Relaxed structures from a DFT study of the reaction SiH3N(CH3)2* → SiH2N(CH3)2* + H* on Si-terminated tetragonal WSi2(112) precovered with 4.8 CH3 per nm²

They can include metastable forms and reference structures, such as a clean host or a free molecule. Learned potentials proposed many of the starting structures, and made any amorphous part.

A slab (C6H18Si60W24), relaxed in rev-vdW-DF2 with the first 48 atoms held:
108
Lattice="12.8777 0 0 -3.2607 9.6582 0 0 0 27.5" pbc="T T F"
Si 3.079 3.092 6
Si 9.518 3.092 6
Si -0.154 6.311 6
Si 6.285 6.311 6
Si 3.051 9.531 6
Si 9.49 9.531 6
Si 5.51 2.3 6.67
Si 11.949 2.3 6.67
Si 2.276 5.519 6.67
Si 8.715 5.519 6.67
Si -0.957 8.739 6.67
Si 5.482 8.739 6.67
W 1.479 1.485 7.322
W 7.918 1.485 7.322
W 4.685 4.705 7.322
W 11.124 4.705 7.322
W 1.451 7.924 7.322
W 7.89 7.924 7.322
Si 3.887 0.671 7.973
Si 10.326 0.671 7.973
Si 0.654 3.89 7.973
Si 7.093 3.89 7.973
Si 3.86 7.109 7.973
Si 10.299 7.109 7.973
Si 3.085 3.098 8.643
Si 9.524 3.098 8.643
Si -0.148 6.317 8.643
Si 6.29 6.317 8.643
Si 3.057 9.537 8.643
Si 9.496 9.537 8.643
W 5.493 2.283 9.294
W 11.932 2.283 9.294
W 2.26 5.503 9.294
W 8.699 5.503 9.294
W -0.973 8.722 9.294
W 5.465 8.722 9.294
Si 1.462 1.468 9.946
Si 7.901 1.468 9.946
Si 4.668 4.688 9.946
Si 11.107 4.688 9.946
Si 1.435 7.907 9.946
Si 7.874 7.907 9.946
Si 3.893 0.676 10.616
Si 10.332 0.676 10.616
Si 0.66 3.896 10.616
Si 7.099 3.896 10.616
Si 3.866 7.115 10.616
Si 10.304 7.115 10.616
W 3.086 3.1 11.259
W 9.524 3.1 11.259
W -0.148 6.319 11.259
W 6.291 6.319 11.259
W 3.058 9.539 11.259
W 9.497 9.539 11.259
Si 5.509 2.301 11.888
Si 11.948 2.301 11.888
Si 2.276 5.521 11.888
Si 8.715 5.521 11.888
Si -0.957 8.74 11.888
Si 5.481 8.74 11.888
Si 1.454 1.462 12.794
Si 7.893 1.462 12.794
Si 4.659 4.682 12.794
Si 11.098 4.682 12.794
Si 1.426 7.901 12.794
Si 7.865 7.901 12.793
W 3.906 0.691 13.139
W 10.345 0.691 13.139
W 0.673 3.91 13.139
W 7.112 3.91 13.139
W 3.879 7.129 13.139
W 10.317 7.129 13.139
Si 3.045 3.059 13.871
Si 9.484 3.06 13.871
Si -0.188 6.279 13.871
Si 6.25 6.278 13.871
Si 3.018 9.498 13.871
Si 9.456 9.498 13.871
Si 5.554 2.346 14.509
Si 11.99 2.349 14.509
Si 2.319 5.567 14.509
Si 8.759 5.566 14.509
Si -0.914 8.787 14.509
Si 5.527 8.785 14.509
C 5.543 2.34 16.412
C 11.979 2.34 16.412
C 2.308 5.559 16.412
C 8.748 5.559 16.412
C -0.924 8.778 16.412
C 5.514 8.778 16.412
H 2.077 0.127 16.779
H 8.508 0.124 16.778
H 4.835 1.6 16.816
H 11.252 1.619 16.815
H 0.108 2.082 16.78
H 6.556 2.113 16.782
H 5.266 3.342 16.777
H 11.733 3.349 16.78
H 1.586 4.834 16.815
H 8.041 4.82 16.816
H 3.316 5.311 16.781
H 9.761 5.333 16.782
H 2.052 6.567 16.779
H 8.471 6.562 16.778
H 4.8 8.045 16.815
H -1.643 8.051 16.816
H 0.085 8.534 16.78
H 6.525 8.54 16.782
